Simulation summary

crystal  case  method  remark  coverage-induced shift of the transition-state energy from its clean-surface value, both relative to the gas phase [eV]
reaction Rh(EtCp)(cod)* → Rh(cyclo[CH2CH2CHCHCH2CHCHCH])(EtCp)* + H* on Rh(211) precovered with 7.9 O per nm²  1.78 nm² cell, cod: 1,5-cyclooctadiene  optB88-vdW//rev-vdW-DF2  the same calculation in rev-vdW-DF2 missed its lab check on clean surfaces' barriers; the layer rearranges into a higher form than its reference, and a lower one may exist; it binds differently on the clean surface  2.10
dissociation of adsorbed Ni(CH2CHCH2)2 into adsorbed Ni(CH2CHCH2) and CH2CHCH2 on the Ni/Si-terminated NiSi(111) surface bearing 5.2 Cl atoms per nm²  in-plane cell area 1.16 nm²  optB88-vdW//rev-vdW-DF2  the same calculation in rev-vdW-DF2 missed its lab check on clean surfaces' barriers; the layer rearranges into a higher form than its reference, and a lower one may exist; the search may have missed a lower arrangement of the layer; it binds differently on the clean surface  0.98